First-principles data

hexagonal ZnS, initialized in the wurtzite phase; HSE06@PBE; theoretical band gap: 3.47 eV [experiment: band gap = 3.91 eV (2H, 2 K, gap at Gamma)]
trigonal CdAs2O6 in P-31m, no. 162, +2.25% [0001] uniaxial strain, lateral dimensions fixed; HSE06@PBE; theoretical band gap: 3.80 eV